DFT results

1. cubic YbCoH3 (Pm-3m, cubic): r2SCAN formation enthalpy -0.53 eV per atom
2. cubic ZrNbOs2 (Fm-3m, cubic): r2SCAN formation enthalpy -0.37 eV per atom
3. PbZnF4 (I41/a): r2SCAN formation enthalpy -2.55 eV per atom
4. monoclinic Na2CrCl4 (C2/m, monoclinic): r2SCAN+rVV10 formation enthalpy -1.84 eV per atom
5. tetragonal MnCo (I41/amd, tetragonal): PBE formation enthalpy 0.00 eV per atom
6. rhombohedral K2FeIO6 (R-3m, rhombohedral): r2SCAN+U formation enthalpy -1.28 eV per atom
7. KAg2PS4 (I-42m): r2SCAN+rVV10 formation enthalpy -0.59 eV per atom
8. hexagonal U5N4S (P63/mmc, hexagonal): r2SCAN formation enthalpy -1.50 eV per atom